According to r²SCAN, tetragonal LaAgAuAl2 [I-4m2, #119] has a resistivity times mean free path along worst axis of 13.6 ×10⁻¹⁶ Ω m².
According to r²SCAN, monoclinic Pt8B2P [C2/m, #12] has a resistivity times mean free path along worst axis of 21.0 ×10⁻¹⁶ Ω m².
According to r²SCAN, hexagonal CaNi6Ga4 [P-6m2, #187] has a resistivity times mean free path along worst axis of 19.0 ×10⁻¹⁶ Ω m².
According to r2SCAN+rVV10, PaPuSe4 [P4/mmm] has a resistivity times mean free path along worst axis of 405 ×10⁻¹⁶ Ω m² and a spin polarisation of current of 100 %.
At the r²SCAN level, orthorhombic CaAu [Cmcm, #63] shows a resistivity times mean free path along worst axis of 20.0 ×10⁻¹⁶ Ω m².
At the r²SCAN level, trigonal LaScRuO6 [P312, #149] shows a resistivity times mean free path along worst axis of 105 ×10⁻¹⁶ Ω m² and a spin polarisation of current of 100 %.
At the r²SCAN level, orthorhombic ScTi5Pd6 [Immm, #71] shows a resistivity times mean free path along worst axis of 18.1 ×10⁻¹⁶ Ω m².
At the r2SCAN+rVV10 level, orthorhombic SrLaPt [Pmmn, #59] shows a resistivity times mean free path along worst axis of 31.2 ×10⁻¹⁶ Ω m².
According to r²SCAN, tetragonal Sr2RhAuC [P4/mmm, #123] has a resistivity times mean free path along worst axis of 66.5 ×10⁻¹⁶ Ω m².
According to r²SCAN, tetragonal Pd2TaAl [P4/mmm, #123] has a resistivity times mean free path along worst axis of 11.5 ×10⁻¹⁶ Ω m².
At the r²SCAN level, tetragonal La5Cu [P4/mmm, #123] shows a resistivity times mean free path along worst axis of 38.4 ×10⁻¹⁶ Ω m².
According to r²SCAN, tetragonal BaCaMg [I4mm, #107] has a resistivity times mean free path along worst axis of 34.8 ×10⁻¹⁶ Ω m² and a spin polarisation of current of -1 %.